Calculated properties

ωB97X-D3(BJ) predicts that the gas-phase reaction Cu(acac) + CH$_{3}$OH → CuH(CH$_{3}$O)(acac) (acac: acetylacetonate) has an activation entropy at 298 K and 1 bar relative to the separated reactants on the singlet surface of -170.9 J/(mol K) and a ZPVE term in the enthalpy barrier for the singlet channel with respect to infinitely separated reactants of -4.1 kJ/mol.
ωB97X-D3(BJ) predicts that the gas-phase ligand exchange Si(CH2CH3)2(CH3)2 + Zn(C2H5)2 → Si(CH2CH3)3(CH3) + Zn(C2H5)(CH3) has an activation entropy at 298 K and 1 bar relative to the separated reactants on the singlet surface of -217.7 J/(mol K) and a ZPVE term in the enthalpy barrier for the singlet channel with respect to infinitely separated reactants of 6.1 kJ/mol.
ωB97X-D3(BJ) predicts that the gas-phase oxidative addition WCp2 + GeH4 → WH(GeH3)Cp2 has a ΔS‡(298 K, 1 bar) from separated reactants on the triplet surface of -145.4 J/(mol K) and a zero-point energy contribution to the activation enthalpy relative to the separated reactants on the triplet pathway of 3.6 kJ/mol.
ωB97X-D3(BJ) predicts that the protolytic cleavage of a ligand from MoBr$_{4}$ by CH$_{3}$CH(CH$_{3}$)OH yielding Mo(CH$_{3}$CH(CH$_{3}$)O)Br$_{3}$ and HBr in the gas phase has a ΔS‡(298 K, 1 bar) from separated reactants on the triplet surface of -169.9 J/(mol K) and a zero-point energy contribution to the activation enthalpy relative to the separated reactants on the triplet pathway of -11.2 kJ/mol.
ωB97X-D3(BJ) predicts that the gas-phase protolysis Nb(CH3O)Cl4 + CH3OH → Nb(CH3O)2Cl3 + HCl has an activation entropy at 298 K and 1 bar relative to the separated reactants on the singlet surface of -171.0 J/(mol K) and a ZPVE term in the enthalpy barrier for the singlet channel with respect to infinitely separated reactants of -8.0 kJ/mol.
ωB97X-D3(BJ) predicts that the reaction of SiHCl$_{3}$ with HBr to form SiBrCl$_{3}$ and H$_{2}$ in the gas phase has an activation entropy at 298 K and 1 bar relative to the separated reactants on the singlet surface of -137.4 J/(mol K) and a ZPVE term in the enthalpy barrier for the singlet channel with respect to infinitely separated reactants of 0.1 kJ/mol.
PBE0-D3(BJ) predicts that the gas-phase reaction AlMe2(NiPr2) → AlMe2(NHiPr) + propene (remark: not checked against measurements) has a Δ‡S (one step, 298 K, 1 bar) of 5 J/(mol K).
ωB97X-D3(BJ) predicts that the gas-phase oxidative addition Rh(C$_{2}$H$_{4}$)$_{2}$(acac) + CH$_{4}$ → RhH(C$_{2}$H$_{4}$)$_{2}$(acac)(CH$_{3}$), acac = pentane-2,4-dionate (acac: acetylacetonate) has an activation entropy at 298 K and 1 bar relative to the separated reactants on the singlet surface of -129.9 J/(mol K) and a ZPVE term in the enthalpy barrier for the singlet channel with respect to infinitely separated reactants of -1.7 kJ/mol.
ωB97X-D3(BJ) predicts that the gas-phase abstraction Rh(C2H4)2(acac) + Cl → Rh(CH3C(O)CHC(CH2)O)(C2H4)2 + HCl (acac: acetylacetonate) has an entropy of the doublet transition state relative to the separated reactants at 298 K and 1 bar of -109.1 J/(mol K) and a zero-point energy correction to the activation enthalpy from separated reactants (doublet pathway) of -18.3 kJ/mol.
ωB97X-D3(BJ) gives the gas-phase protolysis Pt(CH3)3Cp + N2H4 → Pt(NH2NH)(CH3)3 + CpH an activation entropy at 298 K and 1 bar relative to the separated reactants on the singlet surface of -200.6 J/(mol K) and a ZPVE term in the enthalpy barrier for the singlet channel with respect to infinitely separated reactants of -5.4 kJ/mol.
ωB97X-D3(BJ) predicts that the gas-phase protolysis WH2Cp2 + (CH3)3CNH2 → WH((CH3)3CNH)Cp2 + H2 has an activation entropy at 298 K and 1 bar relative to the separated reactants on the singlet surface of -180.5 J/(mol K) and a ZPVE term in the enthalpy barrier for the singlet channel with respect to infinitely separated reactants of -3.8 kJ/mol.
ωB97X-D3(BJ) predicts that the protolytic elimination of HF from RuF5 + HCOOH to form Ru(HCOO)F4 in the gas phase has an activation entropy at 298 K and 1 bar from separated reactants, quartet path of -173.5 J/(mol K) and a ΔZPE‡, quartet, vs. separated reactants of 1.5 kJ/mol.
ωB97X-D3(BJ) gives the gas-phase protolysis NiCp2 + CH3C(O)OH → Ni(CH3C(O)O)Cp + CpH a ΔS‡(298 K, 1 bar) from separated reactants on the triplet surface of -142.9 J/(mol K) and a zero-point energy contribution to the activation enthalpy relative to the separated reactants on the triplet pathway of -12.5 kJ/mol.
ωB97X-D3(BJ) predicts that the reaction of Ti(NH$_{2}$)I$_{3}$ with NH$_{3}$ to form Ti(NH$_{2}$)$_{2}$I$_{2}$ and HI in the gas phase has an activation entropy at 298 K and 1 bar relative to the separated reactants on the singlet surface of -157.1 J/(mol K) and a ZPVE term in the enthalpy barrier for the singlet channel with respect to infinitely separated reactants of -9.2 kJ/mol.
ωB97X-D3(BJ) predicts that vapor-phase SiHCl insertion into a bond of GeH$_{4}$ producing GeH$_{3}$SiH$_{2}$Cl has an activation entropy at 298 K and 1 bar relative to the separated reactants on the singlet surface of -135.4 J/(mol K) and a ZPVE term in the enthalpy barrier for the singlet channel with respect to infinitely separated reactants of 5.4 kJ/mol.
ωB97X-D3(BJ) gives the gas-phase oxidative addition NbHCp2 + NH3 → NbH2(NH2)Cp2 an activation entropy at 298 K and 1 bar relative to the separated reactants on the singlet surface of -163.3 J/(mol K) and a ZPVE term in the enthalpy barrier for the singlet channel with respect to infinitely separated reactants of 0.3 kJ/mol.